First-principles data

| Compound | Symmetry | System | Method | Result |
|---|---|---|---|---|
| NbRhO4 | Cmm2 | - | DFT-r2SCAN | density 6.42 g/cm³; cohesive energy 5.91 eV/atom; states at Fermi level 0.033 per eV per atom |
| AcNaSe2 | P6_3mc | - | r²SCAN+rVV10 | density 5.54 g/cm³; energy above competing phases 42 meV/atom; cohesive energy 4.55 eV/atom |
| strontium aluminum fluoride | C2/c | - | DFT-HSE06 | theoretical least direct gap 9.30 eV |
| CrCs2O3 | Cmcm | - | r²SCAN+U | theoretical least direct gap 1.52 eV |
| Sn3Ce | Pm-3m | - | DFT-r2SCAN | density 7.82 g/cm³; energy above competing phases -9 meV/atom; cohesive energy 3.97 eV/atom; states at Fermi level 0.67 per eV per atom |
| Ba6N3Br2Cl | P-3m1 | - | r²SCAN+rVV10 | density 5.19 g/cm³; energy above competing phases 0 meV/atom; cohesive energy 4.22 eV/atom |
| Mg3Tm | Pm-3m | - | DFT-r2SCAN | density 4.09 g/cm³; energy above competing phases 23 meV/atom; states at Fermi level 0.76 per eV per atom |
| Mo2Cs3F9 | R3m | - | DFT-PBE | volume 20.8 Å³/atom |
| AuMn | P4/mmm | - | DFT-PBE | density 12.73 g/cm³; cohesive energy 3.52 eV/atom; states at Fermi level 0.48 per eV per atom |
| Al2B2P2O11 | Imm2 | - | DD-r²SCANH | theoretical band gap 11.23 eV |
| CoY | Pm-3m | - | DFT-r2SCAN | formation energy -0.09 eV/atom |
| silicon disulfide | P4_12_12 | - | HSE06+D3 | theoretical band gap 3.15 eV |
| Cs2AgGaF6 | Fm-3m | - | r²SCAN+rVV10 | shear modulus 18 GPa; Young's modulus 48 GPa |
| CoNiAs | P4/nmm | no spin | DFT-r2SCAN | density 8.96 g/cm³; cohesive energy 4.18 eV/atom; states at Fermi level 0.174 per eV per atom |
| Rb2CuBr2Cl2 | Cmce | - | constrained RPA (on PBEsol's bands without spin) | repulsion U in the frontier d bands by constrained RPA 1.9 eV; ratio U/W of the frontier d bands by constrained RPA 3.70; ratio of the cost of moving an electron between two ions to its orbitals' spread by hopping 4.64 |
| Os3FeNd2B4 | C2 | non-spin-polarized | DFT-PBE | volume 14.7 Å³/atom |